With PET-OMat-S (machine-learned potential), we obtain for NiPdAl2Pb2 [P-4m2, #115] an energy of mixing from NiAlPb and PdAlPb in the F-43m structure of 0.930 meV/atom.
With r2SCAN, we obtain for Ni3PdAl4Pb4 [P-43m] (remark: doubtful) an energy of mixing from NiAlPb and PdAlPb in the F-43m structure of 3.352 meV/atom.